A neutral Te antisite on the Se site (next to 1 Bi and 2 Sb) in a sheet of Bi2Sb2Se3Te3 (20-atom cell, chemical potentials of the pure elements) was studied in DFT (LDA) (remark: doubtful: it includes the strain energy of another functional's geometry), where its defect formation energy equals 0.14 eV. Within SevenNet-0 (machine-learned potential), a neutral N-site vacancy (site 1 of 2) in beta-Si3N4 (Si-rich case, periodic cell with 28 atoms) is found to have a defect formation energy of 3.42 eV. A neutral Al-site vacancy in AlSc4N5 (space group R-3m) (40-atom cell, chemical potentials of the pure elements) was studied in DFT-PBE (remark: doubtful), where its defect formation energy equals 7.66 eV. Within PBE+D3(BJ), a neutral Te antisite on the Bi site (site 1 of 2) in BiSbTe3 (space group Pmc21) (40-atom cell, chemical potentials of the pure elements) is found to have a defect formation energy of 1.06 eV. Within DFT (LDA), a neutral Se-on-S antisite in a sheet of Ga2SeS (48-atom cell, from the pure elements) (remark: doubtful: it includes the strain energy of another functional's geometry) is found to have a defect formation energy of 0.29 eV. A neutral Co antisite on the Si site (6-fold site) in CoPt3Ge2Si2 (space group Pm) (32-atom cell, chemical potentials of the pure elements) was studied in DFT-PBE (remark: doubtful: it includes the strain energy of another functional's geometry), where its defect formation energy equals 2.42 eV. A neutral In-site vacancy in a sheet of BiInSe3 (20-atom cell, chemical potentials of the pure elements) was studied in MACE-MPA-0 (machine-learned potential), where its defect formation energy equals 3.16 eV. A neutral Y antisite on the Pd site (site 2 of 3) in Y3Pd4 (space group R-3) (Pd-rich case, periodic cell with 28 atoms) was studied in DFT-PBEsol, where its defect formation energy equals 3.42 eV. Within rSCAN, a neutral Ti-site vacancy in TiN (space group I4/mmm) (Ti-rich chemical potentials, 32 atoms per supercell, biaxial ε_∥ = +3.6% in (001)) (remark: doubtful: it includes the strain energy of another functional's geometry) is found to have a defect formation energy of 3.68 eV. Within DFT-PBE, a neutral Si antisite on the Ge site (site 3 of 4) in Ge4Si (space group C2/m) (Si-rich case, periodic cell with 30 atoms) is found to have a defect formation energy of 0.06 eV. Within MACE-MPA-0 (machine-learned potential), a neutral Zr-site vacancy (site 3 of 3) in Zr5CN4 (space group R-3m) (30-atom cell, chemical potentials of the pure elements) is found to have a defect formation energy of 5.04 eV. A neutral N-site vacancy (next to 4 Sc and 2 Y) in YSc3InN5 (space group Cm) (30-atom cell, chemical potentials of the pure elements) was studied in PET-OMat-S (machine-learned potential), where its defect formation energy equals 3.79 eV. A neutral N interstitial in MoN (space group P3m1) (36-atom cell, Mo-rich) was studied in DFT (LDA) (remark: doubtful: it includes the strain energy of another functional's geometry), where its defect formation energy equals 3.78 eV. Within DFT-PBEsol, a neutral O vacancy (next to 2 Ti) in tetragonal PbTiO3 (space group P4mm) (under +2% of biaxial strain in the (001) plane, 40-atom cell, from the pure elements) is found to have a defect formation energy of 4.76 eV. Within PET-OMat-S (machine-learned potential), a neutral Si antisite on the C site (site 3 of 4) in Ge5Si3C4 (space group Pm) (24-atom cell, chemical potentials of the pure elements) is found to have a defect formation energy of 0.76 eV. Within vdW-DF-cx, a neutral monovacancy in In (space group R-3m) (27-atom cell, chemical potentials of the pure elements) (remark: doubtful: it includes the strain energy of another functional's geometry) is found to have a defect formation energy of 0.47 eV. Measurements on In (I4/mmm) find a vacancy formation energy of 13.1 kcal/mol. A neutral Si vacancy (site 10 of 11) in Ge3Si11 (space group Cm) (56-atom cell, Ge-rich) was studied in DFT (r2SCAN), where its defect formation energy equals 3.94 eV. Within SevenNet-0 (machine-learned potential), a neutral O-site vacancy in CuBiOTe (space group P4/nmm) (32-atom cell, chemical potentials of the pure elements) is found to have a defect formation energy of 3.07 eV. Within DFT-PBE, a neutral Pb-site vacancy in cubic Laves phase Au2Pb (Pb-rich case, periodic cell with 24 atoms) (remark: doubtful) is found to have a defect formation energy of 0.67 eV. A neutral Ge-site vacancy in GeSi3 (space group Pmn21) (Si-rich case, periodic cell with 32 atoms) was studied in DFT (r2SCAN) (remark: doubtful: it includes the strain energy of another functional's geometry), where its defect formation energy equals 4.14 eV. Within PET-OMat-S (machine-learned potential), a neutral Se antisite on the W site in NbWSe4 (space group P-6m2) (24-atom cell, chemical potentials of the pure elements) (remark: doubtful: it includes the strain energy of another functional's geometry) is found to have a defect formation energy of 4.19 eV. A neutral Sc-site vacancy in cubic ScN (N-rich case, periodic cell with 32 atoms) was studied in MACE-MPA-0 (machine-learned potential), where its defect formation energy equals 4.56 eV. Within r²SCAN+rVV10, a neutral H interstitial defect in NaFeF3 (space group Cmcm) (30-atom cell, chemical potentials of the pure elements) (remark: doubtful: the cell isn't fully relaxed) is found to have a defect formation energy of 2.49 eV. A neutral Ga antisite on the Al site in In2GaAlN4 (space group I-42m) (32-atom cell, chemical potentials of the pure elements) was studied in PET-OMat-S+D3(BJ) (machine-learned potential), where its defect formation energy equals 1.81 eV. A neutral H-site vacancy in Li2PtH4 (space group I4/mmm) (28-atom cell, chemical potentials of the pure elements) was studied in DFT-PBEsol, where its defect formation energy equals 1.55 eV. Within DFT-PBEsol, a neutral Cu-on-Ni antisite in NiCuZn2 (space group Pmmm) (32-atom cell, from the pure elements) is found to have a defect formation energy of 0.35 eV. A neutral Li interstitial defect in In2GaAlO6 (space group P-6m2) (30-atom cell, chemical potentials of the pure elements) was studied in PET-OMAD-S (machine-learned potential), where its defect formation energy equals -0.09 eV. Within DFT-PBE, a neutral O-site vacancy in LiAg3O2 (space group Ibam) (24-atom cell, chemical potentials of the pure elements) is found to have a defect formation energy of 1.72 eV. A neutral Ga interstitial in GaAlP2 (space group P-4m2) (32-atom cell, chemical potentials of the pure elements) was studied in PET-MAD-S 1.6 (machine-learned potential), where its defect formation energy equals 3.55 eV. Within PET-OMat-S (machine-learned potential), a neutral C interstitial in VTaNbC3 (space group P3m1) (24-atom cell, from the pure elements) is found to have a defect formation energy of 4.92 eV. Within DFT-PBEsol, a neutral Si vacancy (site 5 of 5) in GeSi5N8 (space group Pm) (28-atom cell, from the pure elements) is found to have a defect formation energy of 11.81 eV. Within DFT-PBEsol, a neutral O-site vacancy (site 3 of 3) in GeSi2O6 (space group C2) (36-atom cell, chemical potentials of the pure elements) is found to have a defect formation energy of 5.44 eV.